DFT results

compound & space group & case & theory & remark & substitution energy [eV] \\
\hline
RhSn2 & I4/mcm & Ge substituting for Sn, 1 in 16 & DFT (r2SCAN) & - & 0.38 \\
Ca$_2$RuZn$_3$ & R$\bar{3}$m, rhombohedral & zirconium incorporated on the calcium sublattice, substitution level 1/8 & PET-OMAD-S (machine-learned potential) & - & -0.07 \\
ReO3-type scandium fluoride & - & hydrogen incorporated on the fluorine sublattice, substitution level 1/24 & DFT (LDA) & doubtful: it includes the strain energy of another functional's geometry & 5.29 \\
double perovskite Ba$_2$YSbO$_6$ & - & molybdenum incorporated on the antimony sublattice, substitution level 1/4 & r2SCAN+rVV10 & doubtful: the run may have ended in a false, metastable or unconverged electronic or spin state & -0.86 \\
WMo$_3$S$_7$Te & Pm, monoclinic & niobium incorporated on the molybdenum sublattice (site 2 of 3), substitution level 1/12 & N12 & doubtful: it includes the strain energy of another functional's geometry & -0.25 \\
ordered Mg$_{0.375}$Zn$_{0.625}$S & P3m1, trigonal & nitrogen incorporated on the sulfur sublattice (site 5 of 8), substitution level 1/24 & MACE-MPA-0+D3(BJ) (machine-learned potential) & - & 2.43 \\
Sr3Mn2FeO9 & P3m1 & Sc substituting for Sr (site 2 of 3), 1 in 9 & DFT-PBEsol & - & -0.69 \\
Mg$_3$Y$_3$Ir$_2$Al & P31m, trigonal & palladium incorporated on the iridium sublattice, substitution level 1/6 & hybrid DFT (HSE06) & doubtful: it includes the strain energy of another functional's geometry & -0.40 \\